Calculated properties

Within r2SCAN, the Σ51 (551)[1-10] symmetric tilt grain boundary in diamond-cubic Si is found to have a smallest Si-Si interatomic spacing of 2.29 Å.